First-principles data

Formula, Symmetry, Functional, Result
CoSCl, Pmmn, r2SCAN+rVV10 shifted to the HSE06 gap, refractive index at long wavelengths 3.67; electronic permittivity 13.4; birefringence at long wavelengths 2.491; birefringence at 589 nm 0.494; onset of direct absorption at 1 per μm 1.30 eV; theoretical onset above band gap 0.12 eV
Fr2MnV2O6Br2, Cmm2, r2SCAN+U shifted to the HSE06 gap, refractive index at long wavelengths 1.87; electronic permittivity 3.48; refractive index at 589 nm 1.92; birefringence at long wavelengths 0.075; birefringence at 589 nm 0.091; Abbe number 20
monoclinic ordered Hf₀.₅Zr₀.₅CoSb, Pm, r2SCAN shifted to the HSE06 gap, refractive index at long wavelengths 3.99; electronic permittivity 15.9; refractive index at 589 nm 5.24; birefringence at long wavelengths 0.000; birefringence at 589 nm 0.002; onset of direct absorption at 1 per μm 2.23 eV
tetragonal Hf₂FePdSb₂, I-42d, r2SCAN shifted to the HSE06 gap, refractive index at long wavelengths 4.05; electronic permittivity 16.4; refractive index at 589 nm 5.78; birefringence at long wavelengths 0.005; birefringence at 589 nm 0.167; onset of direct absorption at 1 per μm 1.88 eV
monoclinic Li₃LaY₂Se₆, C2/m, r2SCAN shifted to the HSE06 gap, refractive index at long wavelengths 2.45; electronic permittivity 5.98; refractive index at 589 nm 2.62; birefringence at long wavelengths 0.096; birefringence at 589 nm 0.125; onset of direct absorption at 1 per μm 3.38 eV
rhombohedral PtSeS, R-3m, r2SCAN+rVV10 shifted to the HSE06 gap, refractive index at long wavelengths 3.70; electronic permittivity 13.7; refractive index at 589 nm 4.87; birefringence at long wavelengths 0.559; birefringence at 589 nm 1.223; onset of direct absorption at 1 per μm 1.53 eV
rhombohedral InAsF₆, R-3, r2SCAN shifted to the HSE06 gap, refractive index at long wavelengths 1.62; electronic permittivity 2.63; refractive index at 589 nm 1.65; birefringence at long wavelengths 0.005; birefringence at 589 nm 0.004; Abbe number 28
monoclinic ordered Na₀.₅Li₀.₅NO₃, C2/c, r2SCAN shifted to the HSE06 gap, refractive index at long wavelengths 1.60; electronic permittivity 2.56; refractive index at 589 nm 1.62; birefringence at long wavelengths 0.342; birefringence at 589 nm 0.366; Abbe number 38
FrCeZnTe3, Cmcm, r2SCAN+rVV10 shifted to the HSE06 gap, refractive index at long wavelengths 2.35; electronic permittivity 5.54; refractive index at 589 nm 2.50; birefringence at long wavelengths 0.128; birefringence at 589 nm 0.170; onset of direct absorption at 1 per μm 3.24 eV
monoclinic CsCmW₂O₈, C2/c, r2SCAN shifted to the HSE06 gap, refractive index at long wavelengths 2.09; electronic permittivity 4.36; refractive index at 589 nm 2.14; birefringence at long wavelengths 0.055; birefringence at 589 nm 0.060; Abbe number 32
K2MgZn2Se4, C2/m, r2SCAN+rVV10 shifted to the HSE06 gap, refractive index at long wavelengths 2.24; electronic permittivity 5.02; refractive index at 589 nm 2.35; birefringence at long wavelengths 0.076; birefringence at 589 nm 0.094; Abbe number 15
monoclinic Na₂SrCeS₄, P2/m, r2SCAN shifted to the HSE06 gap, refractive index at long wavelengths 2.24; electronic permittivity 5.02; refractive index at 589 nm 2.47; birefringence at long wavelengths 0.204; birefringence at 589 nm 0.305; onset of direct absorption at 1 per μm 2.39 eV
hexagonal Yb₄OCl₆, P6₃mc, r2SCAN shifted to the HSE06 gap + spin-orbit coupling, refractive index at long wavelengths 1.98; electronic permittivity 3.93; refractive index at 589 nm 2.07; birefringence at long wavelengths 0.035; birefringence at 589 nm 0.047; onset of direct absorption at 1 per μm 3.06 eV
monoclinic Rb₂YScTe₄, P2/m, r2SCAN shifted to the HSE06 gap + spin-orbit coupling, refractive index at long wavelengths 2.54; electronic permittivity 6.47; refractive index at 589 nm 3.05; birefringence at long wavelengths 0.196; birefringence at 589 nm 0.558; onset of direct absorption at 1 per μm 2.09 eV
monoclinic V₄O₉, C2/m, r2SCAN+U shifted to the HSE06 gap, refractive index at long wavelengths 2.16; electronic permittivity 4.66; refractive index at 589 nm 2.28; birefringence at long wavelengths 0.063; birefringence at 589 nm 0.064; onset of direct absorption at 1 per μm 2.63 eV
monoclinic CsRbTiSe₂S, C2/m, r2SCAN+rVV10 shifted to the HSE06 gap, refractive index at long wavelengths 2.10; electronic permittivity 4.40; refractive index at 589 nm 2.28; birefringence at long wavelengths 0.209; birefringence at 589 nm 0.244; onset of direct absorption at 1 per μm 2.31 eV